According to DFT-r2SCAN, Rh7Ag (space group Fm-3m) has a unit-cell edge length a of 7.670 angstrom, a density ρ of 12.19 g/cm³, a mean distance to the closest neighbouring atom of 2.712 angstrom, a shortest Rh–neighbor distance in the first coordination shell of 2.712 angstrom and a maximum distance from Rh to its first-shell neighbors of 2.712 angstrom.
According to DFT (LDA), HfSeS4 (space group P2/m) (remark: doubtful: it includes the strain energy of another functional's geometry) has a formation energy of -0.88 eV per atom.
At the DFT-PBEsol level, Sc2MnIr2NiAl2 (space group P-4m2, tetragonal) shows a magnetic moment per atom of 0.20 μ_B/atom.
At the DFT-r2SCAN level, Zr4NiGaN2 (space group P-6m2) (-0.75% biaxial strain in the (0001) plane) shows a unit-cell edge length a of 3.238 angstrom, a unit cell dimension c of 13.54 angstrom, a density ρ of 7.043 g/cm³, a mean distance to the closest neighbouring atom of 2.405 angstrom, a shortest Ni–neighbor distance in the first coordination shell of 2.692 angstrom and a maximum distance from Ni to its first-shell neighbors of 2.692 angstrom.
According to DFT-r2SCAN, LaRuN2 (space group P3_121, trigonal) has a mean atomic volume of 15.1 Å^3/atom.
According to DFT-PBEsol, RaCaScBiO6 (space group F-43m, cubic) has a formation energy of -2.41 eV per atom.
According to DFT (LDA), C5H8O3S2 (space group P2_1/c, monoclinic) has a theoretical band gap Eg of 2.89 eV.
At the DFT-PBEsol level, high-pressure clinoenstatite (MgSiO3) ((100) in-plane biaxial strain of -1%) shows an optical transition energy (median) of 12.31 eV, an elastic strain energy of 1.855 meV per atom and an avg. in-plane stress (+ = tension) of -2.637 GPa.